Relaxed structures from a DFT study of interstitial Ag near the interface of amorphous Al2O3 on amorphous InGaZn4O7

They can include metastable forms and reference structures, such as a clean host or a free molecule. Learned potentials proposed many of the starting structures, and made any amorphous part.

A periodic cell (AgAl52Ga11In11O155Zn44, net moment 1 μB), relaxed in r2SCAN:
274
Lattice="11 0 0 0 11 0 0 0 25.5228" pbc="T T T"
Al 3.615 1.347 0.034
Zn 3.564 4.398 0.048
Zn 0.547 1.331 0.194
O 5.512 3.894 0.154
O 8.551 7.74 0.168
Al 10.674 4.573 0.35
Zn 2.226 6.969 0.388
Zn 10.502 7.894 0.449
Zn 5.08 8.625 0.381
Ga 6.634 0.489 0.512
O 6.996 9.719 0.582
In 7.546 5.798 0.667
O 3.199 8.844 0.785
Zn 8.599 2.297 1.423
O 2.974 5.595 1.438
O 5.991 7.189 1.427
O 3.949 1.849 1.694
O 10.405 1.542 1.805
O 7.735 3.973 2.05
O 6.86 1.349 2.116
O 10.839 4.455 2.136
O 0.864 7.59 2.09
In 7.731 8.43 2.125
In 5.685 3.183 2.263
Zn 4.448 6.503 2.39
Zn 1.339 5.674 2.589
O 8.671 6.572 2.558
Zn 2.365 8.875 2.62
Zn 10.672 10.876 2.743
Ga 3.048 0.942 3.044
O 9.533 9.326 2.958
O 1.655 10.664 2.999
Zn 0.305 2.755 3.165
O 4.837 4.851 3.311
Zn 10.477 7.649 3.523
In 8.912 4.791 3.641
O 3.78 7.893 3.629
O 6.953 9.58 3.654
O 2.132 2.394 3.802
O 4.377 10.951 3.836
Zn 6.289 0.616 3.85
O 5.476 2.49 4.356
Zn 5.268 8.933 4.422
O 1.912 5.452 4.46
Ga 8.649 10.008 4.607
O 10.163 3.338 4.702
In 3.387 3.822 4.67
O 10.281 0.151 4.76
Zn 5.742 5.699 4.805
O 0.928 8.388 4.852
O 9.914 6.329 5.049
Zn 1.067 10.349 5.026
Zn 2.592 7.271 5.079
O 7.676 0.454 5.332
O 7.553 4.98 5.299
O 6.342 7.35 5.522
Zn 4.257 0.429 5.728
In 0.332 4.807 5.765
Zn 9.427 1.58 5.885
Ga 8.121 6.864 5.901
O 8.889 8.663 5.867
In 6.425 3.184 6.145
O 4.627 4.654 6.079
O 2.388 0.157 6.183
O 5.113 9.702 6.217
O 1.812 3.538 6.636
In 10.761 7.986 6.586
O 3.243 7.685 6.853
Zn 6.673 10.781 6.875
O 5.374 1.417 7.013
Zn 1.49 1.61 6.985
O 8.192 2.465 7.148
Zn 5.267 8.028 7.151
O 0.523 6.169 7.444
Zn 2.75 9.561 7.448
O 10.683 1.428 7.582
O 0.786 9.338 7.703
O 8.616 6.839 7.78
Zn 4.611 5.057 7.964
O 6.16 3.938 8.185
Zn 2.27 6.783 8.244
Zn 4.197 1.206 8.534
Zn 9.695 2.864 8.511
Ga 1.925 3.795 8.495
O 5.648 6.699 8.506
O 6.882 9.789 8.488
Zn 7.263 5.493 8.606
Zn 0.036 10.823 8.651
Zn 6.981 2.275 8.755
O 2.522 2.092 8.89
Zn 10.206 5.723 8.945
O 3.795 10.324 8.9
O 3.063 5.081 9.115
In 8.303 8.466 9.162
O 8.722 4.493 9.348
O 0.328 3.969 9.373
O 9.51 10.095 9.753
O 5.665 1.376 9.928
O 2.51 7.632 9.92
Zn 5.697 10.32 9.95
O 8.569 2.022 10.06
Zn 5.265 7.144 10.321
O 10.445 7.111 10.294
O 1.15 10.957 10.28
In 2.892 9.585 10.703
Ga 8.541 0.347 10.776
O 7.428 7.473 10.794
In 2.135 1.66 10.984
Ga 1.128 7.221 11.045
Ga 8.395 3.658 11.082
O 4.899 8.897 11.058
Zn 3.396 5.026 11.221
Zn 0.363 4.353 11.329
Ga 5.384 2.431 11.406
O 6.588 3.838 11.351
Zn 10.8 9.953 11.388
O 3.671 3.117 11.53
O 7.169 10.452 11.556
O 9.574 4.901 11.826
O 4.909 6.011 11.827
Zn 9.056 6.997 11.807
O 3.473 0.277 11.858
O 1.638 5.698 12.046
O 1.248 8.806 11.973
O 9.712 0.389 12.247
O 0.691 2.631 12.16
Zn 6.472 8.662 12.161
Zn 6.478 5.277 12.715
O 9.571 8.692 12.747
O 8.435 2.624 12.909
O 5.6 1.63 13.169
Ga 10.169 2.012 13.159
Zn 8.42 10.129 13.24
Al 4.104 0.507 13.457
O 8.02 6.229 13.582
Zn 0.269 8.547 13.685
Zn 9.632 5.206 13.772
O 2.697 7.533 13.895
Al 1.859 6.002 14.019
Ag 4.819 6.856 14.012
Ga 7.099 2.403 14.148
Zn 1.569 2.647 14.148
Zn 4.303 3.235 14.082
O 6.573 8.444 14.094
O 2.702 4.4 14.225
O 0.105 6.618 14.2
O 6.194 4.073 14.341
O 0.177 1.22 14.423
O 3.181 1.629 14.354
O 10.524 3.699 14.42
O 4.294 9.967 14.365
O 7.285 10.796 14.63
Al 2.91 8.903 14.935
O 1.321 9.69 14.881
Al 7.684 7.32 14.957
Al 5.886 9.811 15.219
Al 0.38 0.005 15.59
O 7.82 1.964 15.826
O 9.146 7.753 15.891
O 4.309 5.705 15.981
O 1.702 5.936 15.961
Al 0.083 6.736 16.028
O 9.704 10.409 15.954
Al 8.163 0.264 16.066
Al 10.768 3.781 16.142
Al 2.899 4.445 16.138
Al 5.902 4.783 16.057
O 4.595 3.275 16.167
O 6.753 6.438 16.154
O 1.488 3.22 16.27
O 5.377 0.198 16.551
O 10.095 5.399 16.623
O 3.226 8.355 16.59
O 6.46 8.955 16.68
O 7.388 4.221 17.017
Al 9.758 8.972 16.997
O 0.838 0.547 17.121
Al 4.842 1.806 17.11
O 0.362 8.209 17.061
O 9.847 2.891 17.29
Al 3.519 6.505 17.426
Al 1.612 1.988 17.56
Al 7.952 2.592 17.577
Al 8.591 5.366 17.598
O 7.752 0.056 17.78
Al 6.427 7.478 17.758
Al 1.948 8.649 17.816
O 3.287 1.523 17.933
O 3.059 4.747 17.918
Al 6.096 10.274 17.982
O 6.163 2.369 18.215
O 5.05 6.531 18.402
O 7.787 6.625 18.544
O 2.43 7.204 18.639
O 9.484 9.447 18.682
O 2.238 10.032 18.83
O 1.103 2.952 18.945
O 5.933 8.822 19.039
O 8.772 1.935 19.145
Al 10.202 3.084 19.138
O 9.171 4.591 19.145
O 5.106 0.154 19.334
Al 8.95 0.168 19.275
Al 3.344 0.342 19.257
Al 2.508 4.201 19.484
Al 5.737 3.111 19.737
O 3.938 3.114 20.096
O 6.455 4.707 20.065
O 1.128 5.304 20.073
Al 5.19 5.943 20.068
Al 9.998 8.519 20.079
Al 8.162 5.645 20.177
O 0.725 8.415 20.153
O 10.678 0.266 20.268
Al 2.015 6.971 20.342
Al 1.187 10.147 20.422
O 9.309 7.018 20.472
O 3.568 5.586 20.625
Al 5.028 8.655 20.561
O 7.755 10.8 20.571
O 2.451 0.42 20.791
Al 6.111 0.358 20.891
O 10.537 3.033 20.965
O 3.301 8.344 20.98
O 5.899 2.083 21.16
O 5.857 7.172 21.171
Al 0.575 4.37 21.433
Al 10.743 1.431 21.689
O 9.53 9.201 21.661
O 5.29 9.987 21.66
Al 4.237 2.639 21.849
O 2.195 3.761 22.043
O 8.368 5.56 22.038
O 1.83 6.642 22.144
Al 9.026 7.304 22.204
Al 8.399 10.48 22.245
O 0.948 10.075 22.366
O 9.229 1.127 22.533
Al 3.286 5.34 22.51
Al 2.348 0.318 22.59
O 3.956 1.149 22.771
O 4.711 4.093 22.803
Al 2.97 8.072 22.756
O 1.07 1.62 22.94
O 6.827 0.326 22.986
O 10.786 4.821 22.967
O 7.625 7.959 22.997
O 4.211 6.832 23.149
Al 5.972 7.226 23.079
Al 8.954 4.581 23.345
O 10.435 7.496 23.282
O 7.547 3.383 23.387
Al 10.613 9.314 23.387
Al 5.062 10.558 23.392
O 3.254 9.842 23.488
Al 7.888 1.665 23.552
Al 0.818 6.357 23.669
Al 1.648 3.268 23.78
O 8.958 9.949 23.912
Al 6.035 4.223 23.991
O 2.277 5.093 24.087
O 5.745 8.865 24.095
O 6.533 5.886 24.197
O 1.938 7.862 24.234
Al 7.694 8.884 24.566
O 3.031 2.742 24.753
Al 2.114 9.567 25.016
O 5.041 0.405 25.08
O 0.396 3.162 25.102
O 9.067 4.725 25.124
O 0.291 9.532 25.099
O 7.997 1.473 25.274
O 0.333 6.141 25.431
O 2.168 0.324 25.482

A periodic cell (AgAl52Ga11In11O155Zn44, charge +3), relaxed in r2SCAN:
274
Lattice="11 0 0 0 11 0 0 0 25.5228" pbc="T T T"
Al 3.619 1.382 0.04
Zn 3.555 4.4 0.083
Zn 0.536 1.352 0.179
O 5.507 3.916 0.183
O 8.554 7.78 0.192
Zn 2.26 6.961 0.34
Al 10.659 4.608 0.363
Zn 5.078 8.682 0.377
Ga 6.631 0.516 0.51
Zn 10.507 7.935 0.474
O 6.969 9.741 0.59
In 7.546 5.838 0.675
O 3.194 8.856 0.777
Zn 8.611 2.327 1.401
O 5.999 7.225 1.422
O 2.977 5.619 1.454
O 3.948 1.906 1.697
O 10.412 1.577 1.819
O 6.873 1.376 2.118
O 7.753 3.993 2.063
O 0.859 7.621 2.103
In 7.729 8.462 2.13
O 10.828 4.491 2.16
In 5.707 3.202 2.263
Zn 4.465 6.526 2.365
Zn 1.337 5.721 2.574
O 8.678 6.614 2.592
Zn 2.365 8.89 2.603
Zn 10.667 10.9 2.729
Ga 3.048 0.966 3.017
O 9.532 9.357 2.973
O 1.658 10.693 2.985
Zn 0.332 2.783 3.154
O 4.889 4.888 3.313
Zn 10.477 7.675 3.516
In 8.949 4.814 3.622
O 3.789 7.905 3.611
O 6.956 9.58 3.684
Zn 6.326 0.599 3.816
O 2.153 2.421 3.821
O 4.396 10.969 3.775
O 5.447 2.49 4.379
O 1.944 5.459 4.442
Zn 5.238 8.971 4.4
In 3.443 3.858 4.618
Ga 8.673 10.008 4.625
O 10.201 3.366 4.715
O 10.3 0.17 4.768
Zn 5.766 5.765 4.813
O 0.975 8.411 4.841
O 9.966 6.339 5.046
Zn 1.101 10.377 4.986
Zn 2.634 7.269 5.063
O 7.677 0.441 5.343
O 7.58 4.999 5.273
Zn 4.312 0.578 5.626
O 6.402 7.391 5.554
In 0.375 4.836 5.743
Zn 9.435 1.605 5.841
Ga 8.175 6.859 5.89
O 8.953 8.67 5.888
O 2.437 0.24 6.112
In 6.451 3.243 6.133
O 4.659 4.665 6.069
O 4.976 9.737 6.186
In 10.834 7.991 6.57
O 1.815 3.595 6.673
O 3.317 7.629 6.833
Zn 6.618 10.747 6.832
Zn 1.527 1.677 6.896
O 5.427 1.44 7.007
O 8.216 2.472 7.12
Zn 5.385 8.086 7.189
Zn 2.948 9.576 7.209
O 0.569 6.166 7.448
O 10.729 1.478 7.531
O 8.71 6.79 7.736
O 0.948 9.309 7.672
Zn 4.664 5.101 7.945
O 6.212 3.966 8.207
Zn 2.329 6.813 8.238
O 6.754 9.561 8.349
Zn 0.087 10.817 8.447
Zn 4.22 1.224 8.492
Zn 9.721 2.842 8.485
Ga 1.95 3.821 8.524
O 5.66 6.703 8.518
Zn 6.977 2.247 8.674
Zn 7.315 5.538 8.685
O 3.873 10.32 8.804
O 2.568 2.117 8.892
Zn 10.256 5.707 8.925
O 3.116 5.096 9.123
In 8.3 8.409 9.078
O 8.794 4.43 9.301
O 0.397 3.998 9.472
O 9.536 10.048 9.55
O 5.703 1.33 9.868
Zn 5.657 10.194 9.922
O 2.394 7.597 9.964
O 8.603 1.968 10.06
O 1.128 10.996 10.142
O 10.395 7.054 10.35
Zn 5.645 7.161 10.392
In 2.77 9.608 10.418
O 7.589 7.047 10.483
Ga 8.521 0.242 10.614
In 2.153 1.669 10.951
Ga 8.396 3.637 10.976
O 4.723 8.773 11.027
Zn 3.442 5.01 11.127
Ga 1.048 7.16 11.097
Zn 10.836 9.925 11.126
O 7.166 10.229 11.205
Ga 5.403 2.363 11.341
O 6.62 3.767 11.426
O 3.713 3.113 11.535
Zn 0.351 4.302 11.451
O 3.384 0.163 11.746
Zn 8.993 6.757 11.78
O 9.524 4.789 11.895
O 4.899 6.039 11.926
O 1.078 8.777 11.987
O 0.615 2.485 12.124
O 1.671 5.681 12.107
O 9.6 0.039 12.162
Zn 4.067 7.812 12.448
Zn 6.364 5.075 12.87
Zn 7.788 9.733 12.929
O 5.578 1.419 13.001
Ga 10.167 1.596 12.958
O 8.567 2.542 13.063
O 9.203 8.28 13.203
Al 4.033 0.44 13.332
Zn 0.097 8.607 13.675
Zn 9.212 4.486 13.837
O 7.901 5.924 13.786
O 2.939 7.52 13.902
Zn 4.269 3.157 13.987
Al 1.932 5.989 14.021
O 3.081 1.621 14.139
Ga 7.112 1.948 14.091
Zn 1.455 2.67 14.193
O 6.754 8.53 14.22
O 2.86 4.474 14.3
O 4.281 9.946 14.329
O 6.241 3.649 14.415
O 0.36 6.827 14.387
O 0.004 1.268 14.496
O 10.909 4.059 14.489
Ag 5.332 6.937 14.455
Al 8.215 7.516 14.512
O 7.211 10.95 14.575
O 1.296 9.744 14.754
Al 2.864 8.968 14.971
Al 5.854 9.833 15.257
Al 0.307 10.963 15.572
O 7.973 1.941 15.88
O 9.645 10.258 15.886
Al 8.183 0.229 16.071
O 4.484 3.21 16.144
O 4.37 5.923 16.126
O 2.008 5.99 16.088
Al 0.427 6.783 16.148
Al 0.014 3.981 16.212
Al 3.027 4.384 16.215
O 8.868 7.56 16.157
O 1.632 3.212 16.309
Al 6.163 4.014 16.254
O 5.379 0.236 16.529
O 5.778 5.73 16.552
O 3.102 8.475 16.627
O 7.868 4.35 16.712
O 6.166 8.874 16.743
O 10.434 5.545 16.857
O 0.333 8.319 17.03
Al 9.657 8.892 17.033
O 0.809 0.492 17.096
Al 4.768 1.763 17.165
O 10.153 2.961 17.286
Al 8.363 2.754 17.434
Al 1.536 1.957 17.585
Al 8.787 5.617 17.55
Al 3.356 6.547 17.56
O 7.737 10.942 17.751
O 3.222 1.509 17.942
O 6.153 2.765 17.932
Al 1.871 8.783 17.881
O 3.153 4.758 18.001
Al 6.264 7.597 17.998
Al 6.064 10.311 18
O 7.657 6.627 18.458
O 4.813 6.822 18.639
O 2.2 7.249 18.647
O 9.497 9.465 18.691
O 2.25 10.096 18.93
O 8.861 1.953 18.984
O 1.157 2.947 19.002
O 9.144 4.624 19.085
Al 10.292 3.162 19.177
O 5.997 8.971 19.185
Al 8.972 0.187 19.252
Al 3.338 0.429 19.341
O 5.146 0.369 19.25
Al 5.735 3.184 19.644
Al 2.51 4.206 19.56
O 6.398 4.786 20.021
O 3.952 3.104 20.093
O 1.073 5.313 20.083
Al 9.962 8.564 20.11
Al 8.107 5.643 20.152
Al 5.105 5.985 20.17
O 0.681 8.47 20.22
O 10.667 0.311 20.284
Al 1.92 7.004 20.381
O 9.193 7.076 20.418
Al 1.166 10.198 20.497
Al 4.987 8.673 20.619
O 7.786 10.89 20.557
O 3.499 5.571 20.675
Al 6.147 0.424 20.892
O 2.429 0.492 20.852
O 10.514 3.076 20.985
O 3.261 8.348 21.002
O 5.974 2.168 21.077
O 5.821 7.204 21.235
Al 0.545 4.418 21.482
O 5.228 10.086 21.609
Al 10.746 1.469 21.719
O 9.485 9.229 21.676
Al 4.325 2.668 21.841
O 8.362 5.565 22.006
O 2.151 3.811 22.069
O 1.781 6.658 22.171
Al 8.982 7.324 22.191
Al 8.403 10.543 22.244
O 0.911 10.141 22.404
Al 2.346 0.382 22.64
O 9.229 1.176 22.552
Al 3.243 5.356 22.556
O 3.991 1.199 22.767
O 4.708 4.128 22.809
Al 2.938 8.098 22.779
O 6.81 0.386 22.935
O 1.058 1.666 22.985
O 10.747 4.859 23.005
O 7.608 7.949 23.038
Al 5.942 7.253 23.126
O 4.173 6.857 23.188
O 10.396 7.53 23.275
O 7.522 3.419 23.403
Al 8.919 4.62 23.359
Al 10.583 9.348 23.413
Al 5.045 10.61 23.376
O 3.234 9.888 23.493
Al 7.877 1.707 23.555
Al 0.765 6.394 23.688
Al 1.637 3.303 23.807
O 8.926 9.994 23.917
Al 6.016 4.25 24.019
O 2.256 5.128 24.131
O 5.725 8.921 24.075
O 6.516 5.909 24.226
O 1.892 7.91 24.24
Al 7.689 8.909 24.573
O 3.033 2.769 24.752
Al 2.096 9.603 25.03
O 5.042 0.443 25.078
O 0.393 3.196 25.138
O 9.048 4.752 25.143
O 0.267 9.583 25.125
O 7.992 1.495 25.272
O 2.172 0.356 25.499
O 0.314 6.181 25.455

A periodic cell (AgAl52Ga11In11O155Zn44, charge +3), relaxed in r2SCAN:
274
Lattice="11 0 0 0 11 0 0 0 25.5228" pbc="T T T"
Al 3.618 1.376 0.039
Zn 3.539 4.385 0.077
Zn 0.536 1.347 0.176
O 5.491 3.893 0.19
O 8.561 7.779 0.204
Al 10.661 4.599 0.36
Zn 2.255 6.968 0.363
Zn 5.082 8.685 0.393
Ga 6.632 0.515 0.513
Zn 10.512 7.929 0.47
O 6.977 9.741 0.598
In 7.556 5.838 0.684
O 3.198 8.857 0.787
Zn 8.613 2.328 1.405
O 6.007 7.221 1.43
O 2.978 5.607 1.452
O 3.936 1.904 1.698
O 10.413 1.571 1.821
O 6.871 1.378 2.121
O 7.748 3.993 2.066
O 0.869 7.613 2.094
In 7.732 8.461 2.136
O 10.828 4.482 2.158
In 5.699 3.196 2.264
Zn 4.466 6.519 2.358
Zn 1.337 5.709 2.57
O 8.694 6.615 2.6
Zn 2.364 8.891 2.611
Zn 10.679 10.897 2.741
Ga 3.047 0.96 3.023
O 9.534 9.357 2.973
O 1.66 10.689 3.001
Zn 0.335 2.776 3.152
O 4.888 4.883 3.312
Zn 10.473 7.665 3.498
In 8.949 4.809 3.623
O 3.797 7.901 3.604
O 6.956 9.572 3.69
Zn 6.33 0.587 3.809
O 2.151 2.416 3.829
O 4.403 10.962 3.77
O 5.428 2.483 4.389
O 1.944 5.455 4.436
Zn 5.232 8.975 4.407
In 3.443 3.855 4.617
Ga 8.676 10.003 4.624
O 10.201 3.361 4.713
O 10.307 0.16 4.776
Zn 5.759 5.772 4.805
O 0.971 8.399 4.813
Zn 2.63 7.269 5.045
Zn 1.104 10.364 5.023
O 9.961 6.333 5.052
O 7.684 0.444 5.33
O 7.574 5 5.265
Zn 4.334 0.595 5.62
O 6.393 7.387 5.563
In 0.375 4.837 5.736
Zn 9.435 1.604 5.827
Ga 8.165 6.852 5.896
O 8.94 8.662 5.886
O 2.463 0.261 6.107
In 6.45 3.255 6.13
O 4.658 4.67 6.067
O 4.993 9.753 6.193
In 10.826 7.989 6.544
O 1.822 3.609 6.669
O 3.318 7.652 6.805
Zn 6.637 10.754 6.829
Zn 1.53 1.692 6.866
O 5.444 1.447 7.021
O 8.21 2.469 7.106
Zn 5.378 8.096 7.188
Zn 2.944 9.592 7.228
O 0.568 6.176 7.438
O 10.741 1.492 7.519
O 0.923 9.374 7.568
O 8.694 6.784 7.741
Zn 4.676 5.121 7.934
O 6.221 3.986 8.209
Zn 2.341 6.817 8.196
Zn 9.717 2.844 8.447
O 6.781 9.582 8.355
Zn 4.215 1.199 8.485
Ga 1.963 3.839 8.518
O 5.631 6.734 8.539
Zn 0.094 10.832 8.451
Zn 6.964 2.248 8.659
Zn 7.301 5.557 8.736
O 3.859 10.31 8.831
O 2.591 2.142 8.892
Zn 10.252 5.706 8.901
O 3.125 5.124 9.112
In 8.301 8.399 9.087
O 8.808 4.42 9.277
O 0.415 4.014 9.47
O 9.545 10.042 9.551
O 5.706 1.318 9.864
O 2.344 7.673 9.876
Zn 5.67 10.192 9.908
O 8.63 1.944 10.032
O 1.147 0.002 10.142
O 10.359 7.048 10.338
Zn 5.568 7.185 10.416
O 7.549 7.03 10.476
In 2.799 9.606 10.5
Ga 8.516 0.228 10.603
In 2.143 1.706 10.927
Ga 8.443 3.604 10.939
Ga 1.039 7.199 11.023
Zn 3.507 5.073 11.096
O 4.736 8.822 11.063
Zn 10.844 9.96 11.125
O 7.171 10.219 11.222
Ga 5.399 2.357 11.325
O 6.656 3.72 11.342
Zn 0.355 4.326 11.437
O 3.733 3.156 11.554
O 3.377 0.23 11.761
Zn 8.961 6.763 11.772
O 9.518 4.79 11.884
O 4.971 6.038 11.93
O 1.696 5.718 12.02
O 1.01 8.761 11.99
O 0.608 2.503 12.116
O 9.588 0.044 12.171
Zn 6.494 5.031 12.722
Zn 4.76 8.367 12.864
O 5.605 1.436 12.999
Ga 10.158 1.611 12.95
O 8.552 2.545 13.049
Zn 7.813 9.795 12.964
Al 4.03 0.554 13.33
O 9.083 8.271 13.253
Zn 10.99 8.58 13.672
Zn 9.203 4.496 13.829
O 7.878 5.907 13.768
Al 2.044 6.144 13.804
O 3.045 7.658 13.783
Zn 4.26 3.284 13.973
O 3.093 1.738 14.146
Ga 7.109 1.972 14.102
O 6.45 8.422 14.112
Zn 1.418 2.688 14.199
Ag 5 6.294 14.222
O 4.255 10.012 14.243
O 2.873 4.641 14.335
O 6.249 3.658 14.438
O 0.518 6.85 14.409
O 10.975 1.305 14.5
O 10.884 4.049 14.472
Al 8.004 7.511 14.509
O 7.177 10.846 14.592
O 1.196 9.785 14.653
Al 2.775 9.046 14.88
Al 5.767 9.807 15.279
Al 0.264 10.982 15.557
O 7.972 1.892 15.854
O 9.628 10.268 15.902
Al 8.132 0.176 16.078
O 4.472 3.281 16.145
O 8.736 7.625 16.116
Al 10.992 4.001 16.191
Al 0.538 6.782 16.171
O 1.624 3.259 16.303
Al 6.159 4.066 16.285
Al 3.008 4.433 16.261
O 2.101 6.046 16.331
O 4.422 6.028 16.276
O 5.351 0.241 16.515
O 3.068 8.761 16.54
O 5.852 5.823 16.601
O 7.88 4.326 16.715
O 6.146 8.864 16.736
O 10.417 5.588 16.792
O 0.323 8.318 17.023
Al 9.634 8.868 17.012
O 0.827 0.518 17.055
Al 4.75 1.79 17.131
O 10.158 2.975 17.275
Al 8.375 2.719 17.4
Al 1.537 1.981 17.575
Al 8.803 5.589 17.564
Al 3.367 6.427 17.739
Al 1.898 8.856 17.823
O 7.7 10.934 17.764
O 3.223 1.531 17.934
O 6.135 2.767 17.918
Al 6.262 7.54 17.966
Al 6.03 10.285 17.999
O 3.2 4.668 18.094
O 7.683 6.609 18.47
O 4.846 6.78 18.722
O 2.265 7.358 18.674
O 9.491 9.455 18.68
O 2.204 10.137 18.942
O 8.864 1.937 18.957
O 1.151 2.931 19.018
O 9.179 4.623 19.091
Al 8.96 0.171 19.245
Al 10.293 3.144 19.177
O 5.993 8.936 19.17
O 5.128 0.342 19.258
Al 3.321 0.453 19.346
Al 5.744 3.153 19.646
Al 2.525 4.158 19.659
O 6.429 4.745 20.04
O 3.967 3.038 20.137
O 1.092 5.341 20.074
Al 9.956 8.564 20.109
Al 8.13 5.635 20.158
Al 5.147 5.944 20.241
O 10.654 0.316 20.289
O 0.67 8.479 20.256
Al 1.902 7.054 20.392
O 9.218 7.063 20.43
Al 1.155 10.212 20.503
Al 4.999 8.639 20.614
O 7.789 10.877 20.56
O 3.536 5.523 20.709
Al 6.143 0.386 20.877
O 2.428 0.497 20.869
O 10.501 3.087 20.987
O 3.275 8.332 21.02
O 6.016 2.134 21.077
O 5.847 7.19 21.272
Al 0.515 4.455 21.47
O 5.248 10.05 21.616
Al 10.743 1.478 21.72
O 9.473 9.221 21.678
Al 4.392 2.624 21.865
O 2.114 3.825 22.038
O 8.358 5.564 22.011
O 1.788 6.656 22.175
Al 8.989 7.326 22.2
Al 8.405 10.542 22.25
O 0.905 10.149 22.415
O 9.228 1.177 22.555
Al 3.24 5.339 22.559
Al 2.348 0.374 22.65
O 4.012 1.169 22.779
O 4.713 4.098 22.824
Al 2.954 8.081 22.794
O 6.816 0.368 22.955
O 1.06 1.667 22.982
O 10.733 4.872 23.006
O 7.62 7.933 23.068
O 4.181 6.832 23.206
Al 5.951 7.243 23.152
O 10.405 7.533 23.283
O 7.518 3.412 23.411
Al 8.91 4.62 23.366
Al 10.588 9.349 23.42
Al 5.054 10.589 23.382
O 3.238 9.873 23.499
Al 7.878 1.7 23.561
Al 0.77 6.391 23.693
Al 1.629 3.295 23.788
O 8.935 9.994 23.924
Al 6.015 4.236 24.039
O 2.249 5.107 24.123
O 5.728 8.908 24.09
O 6.522 5.893 24.246
O 1.901 7.897 24.252
Al 7.7 8.91 24.585
O 3.026 2.755 24.737
Al 2.101 9.595 25.034
O 5.041 0.43 25.09
O 0.389 3.189 25.129
O 0.274 9.575 25.131
O 9.047 4.745 25.151
O 7.994 1.494 25.279
O 2.171 0.351 25.494
O 0.317 6.171 25.457
